Calculated properties

tetragonal AgAu₃ [I4/mmm, no. 139] | r2SCAN+rVV10+SOC | average DOS within approximately ±0.4 eV of the Fermi level: 0.273 states/eV per atom
triclinic Al₇GaP₄As₄ [P1, no. 1], neutral As antisite on the P site (As_P) (site 3 of 4), 32-atom cell | Hartree-Fock | calculated largest gap near EF: 7.403 eV | calculated highest occupied to lowest unoccupied eigenvalue gap: 7.403 eV
tetragonal CuZrGe [P4/nmm, no. 129] | PET-OMat-S (machine-learned potential) | lowest q = 0 optical phonon frequency ν_opt (minus sign if imaginary): 103.4 cm-1
rhombohedral Ba₄N₂HBr [R3̄m, no. 166], (112̄0) surface, 10.0 Å film | HSE06 hybrid DFT | CBM depth below vacuum: 1.14 eV